Computed values

the gas-phase protolysis RhCp(CO)2 + CH3C(O)OH → Rh(CH3C(O)O)(CO)2 + CpH by ωB97X-D3(BJ) => length of the first reactant's rhodium–carbon bond undergoing reaction 2.23 Å, Mayer bond order of the reacting Rh-C bond in the first reactant 1.68, atomic charge of Rh in the first reactant from Hirshfeld population analysis 0.21 e, H–O bond length (reacting bond, second reactant) 0.97 Å, MBO(H–O) for the reacting bond in the second reactant 0.95